Computed values

GeS2 (P42/nmc) / HSE06@PBE / calculated band gap Eg: 2.11 eV; vs experimental value: GeS2 (amorphous): optical gap 3.2 eV (298 K, approximate)
CsCNS (No. 62), (100) surface, film thickness 4.0 Å / DFT-PBEsol / valence band maximum below the vacuum level: 5.88 eV
B2 TiRu (Pm-3m), (110) surface, 8.7 Å film / DFT-PBE / average nearest-neighbor distance: 2.599 angstrom / slab thickness between the outermost nuclei: 6.519 angstrom / shortest nearest-neighbor distance: 2.535 angstrom
LaCuOS (P4/nmm), (100) surface, 4.0 Å film / RPBE (remark: doubtful: it includes the strain energy of another functional's geometry) / surface energy: 0.51 J m⁻²
MnZnPd₂ (No. 47), (110) surface, film thickness 4.5 Å / DFT-PBE / calculated band gap Eg: 0.00 eV
Mo₂N (dimolybdenum nitride) (No. 166), (11-20) surface, film thickness 4.3 Å / RPBE (remark: doubtful: it includes the strain energy of another functional's geometry) / surface energy: 2.55 J m⁻²
TiO₂ (titania) (No. 137) / DFT-PBEsol / highest Gamma-point phonon wavenumber of the calculated cell: 750.9 cm^-1
GeSnSiN4 (Pm) / DFT-PBE (remark: doubtful: it includes the strain energy of another functional's geometry) / heat of formation: -0.19 eV/atom
ScAl₂GaO₆ (No. 146) / DFT-PBE (remark: doubtful: it includes the strain energy of another functional's geometry) / alloy formation enthalpy from the R3 parent compounds Sc₃GaO₆ and Al₃GaO₆: 20.61 meV atom⁻¹
CoAl (cobalt aluminide) (No. 198), neutral antisite Al on the Co sublattice (AlCo), supercell size: 32 atoms, chemical potential limit: Co-rich / DFT-r2SCAN (remark: doubtful: it includes the strain energy of another functional's geometry) / ΔEf: 0.06 eV
α-stannous oxide, two-dimensional crystal, N = 2 layers / PBE+D3(BJ) / average nearest-neighbor distance: 2.244 angstrom / thickness between the outermost atoms: 7.157 angstrom / avg. interlayer spacing: 4.813 angstrom
Co₂NiSi₆ (No. 164), Mn incorporated on the Co sublattice (MnCo), 12.5% Mn-doped / DFT-PBE / average DOS within approximately ±0.4 eV of the Fermi level: 0.315 states/eV per atom / spin polarization near EF: -3.94 %
NbPbS₂ (No. 194), Se incorporated on the S sublattice (SeS), 25% Se-doped / DFT-r2SCAN / cell length a: 3.405 angstrom / unit-cell parameter c: 18.06 angstrom / mean dopant–neighbour distance over the 3 closest atoms: 2.591 angstrom / change in cell volume per atom: 2.890 %
NaYS₂ (sodium yttrium sulfide) (No. 166), (11-20) surface, film thickness 8.0 Å / PET-OMat-S (machine-learned potential) / surface energy: 0.76 J m⁻²
ordered In₀.₅Ga₀.₅N (No. 156), Zn incorporated on the Ga sublattice (ZnGa), on 1 of 9 sublattice sites / MACE-MPA-0 (machine-learned potential) / ΔE_sub: 1.12 eV
PdTeSe (No. 156), (11-20) surface, film thickness 5.8 Å / DFT-PBEsol / average nearest-neighbor distance: 2.514 angstrom / slab thickness between the outermost nuclei: 3.690 angstrom / shortest nearest-neighbor distance: 2.436 angstrom